Calculated properties

* BeSe [F-43m], under (111)[-1-12] shear, all other stress components relaxed: r2SCAN minimum Be–Se distance at maximum stress among atoms that are neighbors in the unstrained crystal 2.15 Å, maximum Be–Se bond length at peak stress (bonds as defined in the unstrained crystal) 2.48 Å